Simulation summary

Crystal  Case  Functional  Remark  Result
B3-type GaN:Zr with cation-site occupancies of 18.8% Zr and 6.25% compensating vacancies  relaxed lattice parameters and positions (zero stress), one Ga36Zr9N48 SQS, no configurational averaging  PBEsol  the same calculation in HSE06 missed its lab check  calculated band gap (counting any defect levels) 1.35 eV
SiHF3 adspecies on the Si termination of NbSi2(10-12)  -  rev-vdW-DF2  some starts fell apart, so it may be short-lived  longest F-Si bond length within the adsorbate 1.59 Å; Si-H bond length within the adsorbate 1.47 Å
Bi_S defect in a free-standing 1T-SnS2 monolayer  -  rev-vdW-DF2  such values missed their lab check  transition level above valence band (+1/0) 1.26 eV; transition level below conduction band (+1/0) 0.23 eV; transition level relative to the vacuum level (+1/0) -5.69 eV; transition level above valence band (0/-1) 1.14 eV; transition level below conduction band (0/-1) 0.34 eV; transition level relative to the vacuum level (0/-1) -5.80 eV
amorphous InGaZnO4 with a low mass density of 5.24 g cm⁻³  O atom (bonded to 1 In, 1 Ga and 1 Zn at 1.83 to 2.04 Å), non-defective cell, melt-quench realization 8  HSE06 on r2SCAN geometries  such values missed their lab check; a learned potential made the glass  quadrupole coupling C_Q of ¹⁷O 6.29 MHz